Compound; Space group; Method; Result
zirconium platinum silicide (Zr₂PtSi₂); C2/m; DFT (r2SCAN); "C_abs/V of a small sphere in water (400–700 nm) 13 μm²/μm³; C_abs/V of a small sphere in water (700–1350 nm) 4.9 μm²/μm³"
CoTi₃V₂P₆O₂₄; P1; r²SCAN+U; K0 135 GPa